compound & space group & theory & result \\
\hline
Eu2PtN2 & I4/mmm & DFT-r2SCAN & site moments (Eu) 6.28 μB; site moments (Pt) -0.29 μB; site moments (N) -0.36 μB \\
Hf6WZn5 & Cmmm & DFT-r2SCAN & energy of formation -0.21 eV/atom \\
ZrTaCu2Ge4 & P4mm & DFT-r2SCAN & colour CIELAB (L*) 79; colour CIELAB (a*) 0.00; colour CIELAB (b*) 4; colour CIELAB (C*) 4 \\
Ba3Ga2Ge3 & Cmcm & DFT-r2SCAN & mean Bader charge (Ba) 1.17 e; mean Bader charge (Ga) -0.15 e; mean Bader charge (Ge) -1.07 e \\
Cu3AsO4 & I-42m & DFT-r2SCAN & colour CIELAB (L*) 48; colour CIELAB (a*) -2; colour CIELAB (b*) 10; colour CIELAB (C*) 10 \\
Pd8Bi2Se & Immm & DFT-r2SCAN & interband ε2 (0.5 eV) 66; interband ε2 (0.75 eV) 44; interband ε2 (1 eV) 36; interband ε2 (1.25 eV) 29; interband ε2 (1.5 eV) 24; interband ε2 (2 eV) 18 \\
Hf3MnPt12 & P4/mmm & DFT-r2SCAN & states at the Fermi level per eV per atom of its element (Hf 5d) 0.14; states at the Fermi level per eV per atom of its element (Mn 3d) 0.19; states at the Fermi level per eV per atom of its element (Pt 5d) 0.45 \\
Tl2SnTeO6 & P-31c & r2SCAN+rVV10 & energy of formation -1.33 eV/atom \\